First-principles data

Q: What does PBEsol give for BiCaO2Cl (space group P21/m)?
A: The lowest optical-branch frequency at the BZ center (negative for an imaginary mode) is 66.89 cm-1, the direction-averaged optical dielectric constant is 4.163 and the directionally averaged long-wavelength refractive index is 2.040.

Q: What does PET-OMAD-S+D3(BJ) (machine-learned potential) give for AlS (space group P63/mmc) (1.5 GPa)?
A: The lowest optical-branch frequency at the BZ center (negative for an imaginary mode) is 48.07 cm-1.

Task: estimate the PET-OMAD-S (machine-learned potential) result for Ta2TiSi2C5 (space group P3m1) (-4.5% biaxial strain in the (11-20) plane, other dimensions held).
Answer: lowest optical-branch frequency at the BZ center (negative for an imaginary mode) 56.24 cm-1

Task: estimate the PET-OMat-S+D3(BJ) (machine-learned potential) result for GaIn3B2Sb6 (space group P3m1).
Answer: lowest optical-branch frequency at the BZ center (negative for an imaginary mode) 12.41 cm-1

Q: What does PBEsol give for AgCa2O6I (space group R3) (+1.5% uniaxial deformation along [1-100])?
A: The lowest optical-branch frequency at the BZ center (negative for an imaginary mode) is 57.54 cm-1, the direction-averaged optical dielectric constant is 3.943 and the directionally averaged long-wavelength refractive index is 1.986.

Q: What does PET-OMat-S (machine-learned potential) give for LaPb2S3 (space group P-3m1)?
A: The lowest optical-branch frequency at the BZ center (negative for an imaginary mode) is 31.26 cm-1.

Q: What does r²SCAN give for Ca2SrBaO2S2 (space group P3m1)?
A: The lowest optical-branch frequency at the BZ center (negative for an imaginary mode) is 53.89 cm-1.

Q: What does HSE06 give for TiMg2O4 (space group P-3m1)?
A: The lowest optical-branch frequency at the BZ center (negative for an imaginary mode) is 91.18 cm-1.

Q: What does HSE06 give for InK2Cl5 (space group C2) (at the lattice parameters of K2InBr5)?
A: The lowest optical-branch frequency at the BZ center (negative for an imaginary mode) is 37.95 cm-1.

Q: What does PBEsol give for LiRbGeF6 (space group P312)?
A: The lowest optical-branch frequency at the BZ center (negative for an imaginary mode) is 64.44 cm-1, the direction-averaged optical dielectric constant is 1.938, the directionally averaged long-wavelength refractive index is 1.392 and the refractive index difference ne − no is -0.005.

Task: estimate the HSE06 result for MoMnFeAl (space group P4mm).
Answer: lowest optical-branch frequency at the BZ center (negative for an imaginary mode) 176.5 cm-1

Task: estimate the MACE-MPA-0 (machine-learned potential) result for stannite-type ZnCu2GeSe4 (-2% (001) biaxial strain).
Answer: lowest optical-branch frequency at the BZ center (negative for an imaginary mode) 61.32 cm-1

Q: What does PET-OMAD-S (machine-learned potential) give for Si3CSn2 (space group Imm2) (+1.5% biaxial strain in the (100) plane, other dimensions held)?
A: The lowest optical-branch frequency at the BZ center (negative for an imaginary mode) is 58.37 cm-1.

Q: What does r²SCAN give for RhK2O2F (space group P-3m1)?
A: The lowest optical-branch frequency at the BZ center (negative for an imaginary mode) is 104.2 cm-1.

Task: estimate the PBEsol result for AlGaCuHf (space group Pmmm).
Answer: lowest optical-branch frequency at the BZ center (negative for an imaginary mode) 103.7 cm-1, electron-phonon coupling parameter 0.274 and electron mean free path at 300 K 11.79 nm

Q: What does PET-OMat-S (machine-learned potential) give for Zn6CdS7 (space group R3m) ([11-20]–[0001] shear strain: +1.8%)?
A: The lowest optical-branch frequency at the BZ center (negative for an imaginary mode) is 32.25 cm-1.